Relaxed structures from a DFT study of BHCl2 adsorbed on Rh(100)

They can include metastable forms and reference structures, such as a clean host or a free molecule. Learned potentials proposed many of the starting structures, and made any amorphous part.

A slab (BCl2HRh80), relaxed in rev-vdW-DF2 with the first 48 atoms held:
84
Lattice="10.7803 0 0 0 10.7803 0 0 0 25" pbc="T T F"
Rh 0 0 6
Rh 2.695 0 6
Rh 5.39 0 6
Rh 8.085 0 6
Rh 0 2.695 6
Rh 2.695 2.695 6
Rh 5.39 2.695 6
Rh 8.085 2.695 6
Rh 0 5.39 6
Rh 2.695 5.39 6
Rh 5.39 5.39 6
Rh 8.085 5.39 6
Rh 0 8.085 6
Rh 2.695 8.085 6
Rh 5.39 8.085 6
Rh 8.085 8.085 6
Rh 1.347 1.347 7.906
Rh 4.043 1.347 7.906
Rh 6.738 1.347 7.906
Rh 9.433 1.347 7.906
Rh 1.347 4.043 7.906
Rh 4.043 4.043 7.906
Rh 6.738 4.043 7.906
Rh 9.433 4.043 7.906
Rh 1.347 6.738 7.906
Rh 4.043 6.738 7.906
Rh 6.738 6.738 7.906
Rh 9.433 6.738 7.906
Rh 1.347 9.433 7.906
Rh 4.043 9.433 7.906
Rh 6.738 9.433 7.906
Rh 9.433 9.433 7.906
Rh 0 0 9.811
Rh 2.695 0 9.811
Rh 5.39 0 9.811
Rh 8.085 0 9.811
Rh 0 2.695 9.811
Rh 2.695 2.695 9.811
Rh 5.39 2.695 9.811
Rh 8.085 2.695 9.811
Rh 0 5.39 9.811
Rh 2.695 5.39 9.811
Rh 5.39 5.39 9.811
Rh 8.085 5.39 9.811
Rh 0 8.085 9.811
Rh 2.695 8.085 9.811
Rh 5.39 8.085 9.811
Rh 8.085 8.085 9.811
Rh 1.346 1.349 11.723
Rh 4.048 1.341 11.73
Rh 6.735 1.349 11.735
Rh 9.422 1.335 11.734
Rh 1.35 4.042 11.722
Rh 4.039 4.048 11.722
Rh 9.436 4.043 11.721
Rh 6.737 4.055 11.724
Rh 1.355 6.739 11.727
Rh 6.746 6.746 11.746
Rh 9.443 6.731 11.716
Rh 4.055 6.75 11.73
Rh 1.343 9.43 11.727
Rh 4.053 9.434 11.736
Rh 9.416 9.421 11.747
Rh 6.742 9.433 11.763
Rh 2.671 0.004 13.549
Rh 5.387 2.718 13.542
Rh 8.088 2.714 13.542
Rh 5.385 5.382 13.546
Rh 8.094 5.373 13.543
Rh 0.01 8.079 13.544
Rh 2.685 8.085 13.546
Rh 0.017 0.001 13.552
Rh 5.324 0.05 13.599
Rh 8.138 0.051 13.607
Rh 0.002 2.698 13.551
Rh 2.692 2.698 13.551
Rh 0.004 5.39 13.55
Rh 2.693 5.387 13.552
Rh 5.316 8.053 13.689
Rh 8.115 8.097 13.691
B 6.718 8.651 15.179
H 5.477 8.17 15.409
Cl 6.722 10.49 15.694
Cl 7.956 7.683 16.17

A slab (BCl2HRh80), relaxed in rev-vdW-DF2 with the first 48 atoms held:
84
Lattice="10.7803 0 0 0 10.7803 0 0 0 25" pbc="T T F"
Rh 0 0 6
Rh 2.695 0 6
Rh 5.39 0 6
Rh 8.085 0 6
Rh 0 2.695 6
Rh 2.695 2.695 6
Rh 5.39 2.695 6
Rh 8.085 2.695 6
Rh 0 5.39 6
Rh 2.695 5.39 6
Rh 5.39 5.39 6
Rh 8.085 5.39 6
Rh 0 8.085 6
Rh 2.695 8.085 6
Rh 5.39 8.085 6
Rh 8.085 8.085 6
Rh 1.347 1.347 7.906
Rh 4.043 1.347 7.906
Rh 6.738 1.347 7.906
Rh 9.433 1.347 7.906
Rh 1.347 4.043 7.906
Rh 4.043 4.043 7.906
Rh 6.738 4.043 7.906
Rh 9.433 4.043 7.906
Rh 1.347 6.738 7.906
Rh 4.043 6.738 7.906
Rh 6.738 6.738 7.906
Rh 9.433 6.738 7.906
Rh 1.347 9.433 7.906
Rh 4.043 9.433 7.906
Rh 6.738 9.433 7.906
Rh 9.433 9.433 7.906
Rh 0 0 9.811
Rh 2.695 0 9.811
Rh 5.39 0 9.811
Rh 8.085 0 9.811
Rh 0 2.695 9.811
Rh 2.695 2.695 9.811
Rh 5.39 2.695 9.811
Rh 8.085 2.695 9.811
Rh 0 5.39 9.811
Rh 2.695 5.39 9.811
Rh 5.39 5.39 9.811
Rh 8.085 5.39 9.811
Rh 0 8.085 9.811
Rh 2.695 8.085 9.811
Rh 5.39 8.085 9.811
Rh 8.085 8.085 9.811
Rh 6.748 1.34 11.716
Rh 9.44 1.349 11.727
Rh 1.36 1.36 11.731
Rh 4.051 1.356 11.746
Rh 1.359 4.044 11.737
Rh 6.722 4.031 11.747
Rh 9.429 4.039 11.727
Rh 1.353 6.731 11.731
Rh 4.04 6.739 11.735
Rh 6.727 6.725 11.734
Rh 9.431 6.74 11.723
Rh 1.344 9.438 11.722
Rh 4.042 9.445 11.724
Rh 6.741 9.432 11.721
Rh 9.435 9.432 11.722
Rh 4.047 4.042 11.763
Rh 8.095 2.688 13.544
Rh 10.771 2.694 13.547
Rh 10.757 5.394 13.549
Rh 2.692 8.107 13.542
Rh 5.392 8.103 13.543
Rh 2.69 10.772 13.546
Rh 5.399 10.763 13.544
Rh 8.089 -0.001 13.55
Rh 2.629 5.44 13.599
Rh 5.443 5.44 13.606
Rh 8.102 5.391 13.552
Rh 8.087 8.088 13.552
Rh 10.778 8.087 13.551
Rh 10.778 10.777 13.552
Rh 2.622 2.662 13.689
Rh 5.419 2.707 13.69
B 4.025 3.26 15.181
H 2.785 2.779 15.409
Cl 4.026 5.098 15.695
Cl 5.263 2.29 16.169

A slab (BCl2HRh80), relaxed in rev-vdW-DF2 with the first 48 atoms held:
84
Lattice="10.7803 0 0 0 10.7803 0 0 0 25" pbc="T T F"
Rh 0 0 6
Rh 2.695 0 6
Rh 5.39 0 6
Rh 8.085 0 6
Rh 0 2.695 6
Rh 2.695 2.695 6
Rh 5.39 2.695 6
Rh 8.085 2.695 6
Rh 0 5.39 6
Rh 2.695 5.39 6
Rh 5.39 5.39 6
Rh 8.085 5.39 6
Rh 0 8.085 6
Rh 2.695 8.085 6
Rh 5.39 8.085 6
Rh 8.085 8.085 6
Rh 1.347 1.347 7.906
Rh 4.043 1.347 7.906
Rh 6.738 1.347 7.906
Rh 9.433 1.347 7.906
Rh 1.347 4.043 7.906
Rh 4.043 4.043 7.906
Rh 6.738 4.043 7.906
Rh 9.433 4.043 7.906
Rh 1.347 6.738 7.906
Rh 4.043 6.738 7.906
Rh 6.738 6.738 7.906
Rh 9.433 6.738 7.906
Rh 1.347 9.433 7.906
Rh 4.043 9.433 7.906
Rh 6.738 9.433 7.906
Rh 9.433 9.433 7.906
Rh 0 0 9.811
Rh 2.695 0 9.811
Rh 5.39 0 9.811
Rh 8.085 0 9.811
Rh 0 2.695 9.811
Rh 2.695 2.695 9.811
Rh 5.39 2.695 9.811
Rh 8.085 2.695 9.811
Rh 0 5.39 9.811
Rh 2.695 5.39 9.811
Rh 5.39 5.39 9.811
Rh 8.085 5.39 9.811
Rh 0 8.085 9.811
Rh 2.695 8.085 9.811
Rh 5.39 8.085 9.811
Rh 8.085 8.085 9.811
Rh 4.039 1.344 11.74
Rh 9.43 1.346 11.726
Rh 1.355 1.357 11.736
Rh 6.724 1.357 11.74
Rh 1.354 4.044 11.739
Rh 4.043 4.035 11.747
Rh 6.735 4.041 11.732
Rh 9.433 4.047 11.733
Rh 1.353 6.729 11.732
Rh 4.046 6.735 11.737
Rh 6.75 6.748 11.717
Rh 9.437 6.734 11.735
Rh 1.345 9.429 11.725
Rh 4.041 9.425 11.729
Rh 6.737 9.434 11.728
Rh 9.432 9.432 11.726
Rh 2.689 8.094 13.549
Rh 2.691 10.76 13.546
Rh 2.633 2.659 13.61
Rh 5.45 2.675 13.614
Rh 8.102 2.697 13.552
Rh 10.761 2.691 13.551
Rh 5.357 5.376 13.606
Rh 8.071 5.395 13.553
Rh 10.771 5.393 13.554
Rh 5.398 8.085 13.553
Rh 8.083 8.082 13.553
Rh 10.776 8.088 13.553
Rh 5.392 10.76 13.55
Rh 8.086 10.778 13.554
Rh 10.779 10.779 13.553
Rh 2.657 5.423 13.678
B 4.095 5.027 15.258
H 2.714 5.319 15.344
Cl 4.064 3.028 15.613
Cl 4.798 5.85 16.69

A slab (BCl2HRh80), relaxed in rev-vdW-DF2 with the first 48 atoms held:
84
Lattice="10.7803 0 0 0 10.7803 0 0 0 25" pbc="T T F"
Rh 0 0 6
Rh 2.695 0 6
Rh 5.39 0 6
Rh 8.085 0 6
Rh 0 2.695 6
Rh 2.695 2.695 6
Rh 5.39 2.695 6
Rh 8.085 2.695 6
Rh 0 5.39 6
Rh 2.695 5.39 6
Rh 5.39 5.39 6
Rh 8.085 5.39 6
Rh 0 8.085 6
Rh 2.695 8.085 6
Rh 5.39 8.085 6
Rh 8.085 8.085 6
Rh 1.347 1.347 7.906
Rh 4.043 1.347 7.906
Rh 6.738 1.347 7.906
Rh 9.433 1.347 7.906
Rh 1.347 4.043 7.906
Rh 4.043 4.043 7.906
Rh 6.738 4.043 7.906
Rh 9.433 4.043 7.906
Rh 1.347 6.738 7.906
Rh 4.043 6.738 7.906
Rh 6.738 6.738 7.906
Rh 9.433 6.738 7.906
Rh 1.347 9.433 7.906
Rh 4.043 9.433 7.906
Rh 6.738 9.433 7.906
Rh 9.433 9.433 7.906
Rh 0 0 9.811
Rh 2.695 0 9.811
Rh 5.39 0 9.811
Rh 8.085 0 9.811
Rh 0 2.695 9.811
Rh 2.695 2.695 9.811
Rh 5.39 2.695 9.811
Rh 8.085 2.695 9.811
Rh 0 5.39 9.811
Rh 2.695 5.39 9.811
Rh 5.39 5.39 9.811
Rh 8.085 5.39 9.811
Rh 0 8.085 9.811
Rh 2.695 8.085 9.811
Rh 5.39 8.085 9.811
Rh 8.085 8.085 9.811
Rh 6.73 1.338 11.744
Rh 9.432 1.346 11.731
Rh 1.344 1.354 11.735
Rh 4.047 1.352 11.736
Rh 1.355 4.037 11.745
Rh 4.033 4.035 11.744
Rh 6.736 4.041 11.726
Rh 9.437 4.045 11.726
Rh 1.348 6.736 11.732
Rh 4.041 6.737 11.731
Rh 6.74 6.742 11.726
Rh 9.433 6.738 11.726
Rh 1.342 9.427 11.728
Rh 4.05 9.43 11.736
Rh 6.732 9.44 11.745
Rh 9.431 9.433 11.732
Rh 5.411 2.716 13.547
Rh 2.715 0.02 13.584
Rh 8.102 0 13.557
Rh 2.689 2.704 13.633
Rh 8.089 2.698 13.55
Rh 10.76 2.698 13.552
Rh 2.695 5.408 13.557
Rh 5.393 5.394 13.55
Rh 8.083 5.388 13.554
Rh 10.777 5.395 13.556
Rh 0.001 8.086 13.555
Rh 2.692 8.091 13.553
Rh 5.393 8.064 13.552
Rh 8.091 8.082 13.556
Rh 0.005 10.778 13.553
Rh 5.399 10.775 13.633
B 3.056 0.361 15.647
Cl 4.897 0.03 15.981
Cl 2.73 2.202 15.981
H 2.349 10.436 16.318

A slab (BCl2HRh80), relaxed in rev-vdW-DF2 with the first 48 atoms held:
84
Lattice="10.7803 0 0 0 10.7803 0 0 0 25" pbc="T T F"
Rh 0 0 6
Rh 2.695 0 6
Rh 5.39 0 6
Rh 8.085 0 6
Rh 0 2.695 6
Rh 2.695 2.695 6
Rh 5.39 2.695 6
Rh 8.085 2.695 6
Rh 0 5.39 6
Rh 2.695 5.39 6
Rh 5.39 5.39 6
Rh 8.085 5.39 6
Rh 0 8.085 6
Rh 2.695 8.085 6
Rh 5.39 8.085 6
Rh 8.085 8.085 6
Rh 1.347 1.347 7.906
Rh 4.043 1.347 7.906
Rh 6.738 1.347 7.906
Rh 9.433 1.347 7.906
Rh 1.347 4.043 7.906
Rh 4.043 4.043 7.906
Rh 6.738 4.043 7.906
Rh 9.433 4.043 7.906
Rh 1.347 6.738 7.906
Rh 4.043 6.738 7.906
Rh 6.738 6.738 7.906
Rh 9.433 6.738 7.906
Rh 1.347 9.433 7.906
Rh 4.043 9.433 7.906
Rh 6.738 9.433 7.906
Rh 9.433 9.433 7.906
Rh 0 0 9.811
Rh 2.695 0 9.811
Rh 5.39 0 9.811
Rh 8.085 0 9.811
Rh 0 2.695 9.811
Rh 2.695 2.695 9.811
Rh 5.39 2.695 9.811
Rh 8.085 2.695 9.811
Rh 0 5.39 9.811
Rh 2.695 5.39 9.811
Rh 5.39 5.39 9.811
Rh 8.085 5.39 9.811
Rh 0 8.085 9.811
Rh 2.695 8.085 9.811
Rh 5.39 8.085 9.811
Rh 8.085 8.085 9.811
Rh 1.348 1.35 11.726
Rh 4.051 1.342 11.737
Rh 6.738 1.35 11.738
Rh 9.423 1.335 11.737
Rh 1.351 4.041 11.725
Rh 4.043 4.043 11.728
Rh 6.737 4.049 11.727
Rh 9.438 4.042 11.722
Rh 1.353 6.739 11.731
Rh 4.037 6.735 11.723
Rh 6.738 6.741 11.738
Rh 9.436 6.739 11.731
Rh 1.346 9.431 11.728
Rh 4.048 9.439 11.733
Rh 9.421 9.426 11.748
Rh 6.746 9.432 11.751
Rh 2.672 0 13.55
Rh 5.388 2.719 13.548
Rh 8.089 2.709 13.545
Rh 8.091 5.362 13.545
Rh 0.024 8.082 13.55
Rh 0.016 0.001 13.554
Rh 5.323 0.021 13.605
Rh 8.135 0.036 13.616
Rh 0.001 2.696 13.554
Rh 2.693 2.697 13.554
Rh 0.009 5.387 13.551
Rh 2.699 5.392 13.554
Rh 5.385 5.403 13.554
Rh 2.708 8.083 13.553
Rh 5.435 8.104 13.623
Rh 8.117 8.063 13.621
B 6.226 8.577 15.529
Cl 6.621 10.503 15.643
Cl 7.84 7.716 16.004
H 5.336 8.342 16.309
